DFT results

CuZn2O3 (P63mc) was studied in DFT-PBE (remark: doubtful), where its electronic DOS in a window of about ±0.4 eV centered on the Fermi energy equals 0.508 states/eV per atom. Within DFT (LDA), CuCdZn4O6 (Cm) is found to have an electronic DOS in a window of about ±0.4 eV centered on the Fermi energy of 0.221 states/eV per atom, a spin polarization near the Fermi level of -83.89 % and a maximum local spin moment of 0.566 μ_B. Within DFT (LDA), Li2CuMn3O8 (R-3m) (remark: doubtful) is found to have an electronic DOS in a window of about ±0.4 eV centered on the Fermi energy of 0.306 states/eV per atom and a spin polarization near the Fermi level of 2.51 %. Within WC, AuAg2Cu2In7 (P2) (-1% biaxial strain in the (001) plane) is found to have an electronic DOS in a window of about ±0.4 eV centered on the Fermi energy of 0.356 states/eV per atom. SiC (P-3m1) was studied in DFT-PBEsol, where its electronic DOS in a window of about ±0.4 eV centered on the Fermi energy equals 0.219 states/eV per atom. Within DFT-r2SCAN, TaNbN2 (Fdd2) is found to have an electronic DOS in a window of about ±0.4 eV centered on the Fermi energy of 0.162 states/eV per atom. W3SnS6Se2 (Pm) (+1% biaxial strain in the (001) plane) was studied in GFN1-xTB (tight binding), where its electronic DOS in a window of about ±0.4 eV centered on the Fermi energy equals 0.175 states/eV per atom. WMo3N2 (P-4m2) (P-4m2 order with 33% unlike pairs) was studied in rSCAN, where its electronic DOS in a window of about ±0.4 eV centered on the Fermi energy equals 0.605 states/eV per atom.